DFT results

- Ca₂LaCu (P4mm), neutral Cu-on-La antisite, 32 atoms per supercell: HISS DOS near E_F (about ±0.4 eV) 0.783 states/eV per atom
- UNi₄Zn (F-43m), neutral Ni vacancy defect, 24 atoms per supercell: MS1 DOS near E_F (about ±0.4 eV) 1.200 states/eV per atom